Calculated properties

| compound | system | method | remark | ⁷¹Ga quadrupole coupling constant (C_Q) [MHz] |
|---|---|---|---|---|
| amorphous InGaZnO4 | Ga atom (bonded to 5 O; to 6 O without the defect; 3.40 Å from the defect) at interstitial H (charge +1; as a hydroxyl; nearest metals Zn at 2.2 Å, Zn at 2.4 Å, Zn at 2.7 Å, In at 2.7 Å and In at 2.9 Å) | HSE06 on r2SCAN geometries | such values missed their lab check; a learned potential made the glass; the sign means little, as η is near 1 | 16.9 |